Simulation summary

[r2SCAN] PbZr(AsO4)2 in I-4: total magnetic moment per atom = 0.00 Bohr magnetons per atom
[r2SCAN] F1 K1 O2 Sn1 in P4/mmm: total magnetic moment per atom = 0.00 Bohr magnetons per atom
[r2SCAN+rVV10] In2 S4 Zn1 Zr1 in P2/m: total magnetic moment per atom = 0.00 Bohr magnetons per atom
[PBE] Be2 Pt1 in I4/mmm: total magnetic moment per atom = 0.00 Bohr magnetons per atom
[r2SCAN] PtAlP in F-43m: total magnetic moment per atom = 0.00 Bohr magnetons per atom
[HSE06] alpha-Li3Sb: total magnetic moment per atom = 0.00 Bohr magnetons per atom
[PBEsol] Ga1 Li3 in Fm-3m: total magnetic moment per atom = 0.00 Bohr magnetons per atom
[r2SCAN] Ge1 Hg2 Se4 in I-4: total magnetic moment per atom = 0.00 Bohr magnetons per atom
[r2SCAN] YbIr in Pm-3m (remark: the magnetic order is undecided): total magnetic moment per atom = 0.33 Bohr magnetons per atom
[r2SCAN+rVV10] H2 Li2 Na1 P1 in Pmc21: total magnetic moment per atom = 0.00 Bohr magnetons per atom
[HSE06] chalcopyrite BeCN2: total magnetic moment per atom = 0.00 Bohr magnetons per atom
[PBE] LuPdCd in P-62m: total magnetic moment per atom = 0.00 Bohr magnetons per atom
[r2SCAN] In1 Li1 O7 P2 in P21: total magnetic moment per atom = 0.00 Bohr magnetons per atom
[r2SCAN] F1 Mg1 Na2 O4 P1 in Pbcn: total magnetic moment per atom = 0.00 Bohr magnetons per atom
[r2SCAN] Hg1 Pb1 Tb1 in P63mc (remark: 4f moments left out): total magnetic moment per atom = 0.00 Bohr magnetons per atom
[r2SCAN+rVV10] As4 Ga2 Si1 Zn1 in P-42m: total magnetic moment per atom = 0.00 Bohr magnetons per atom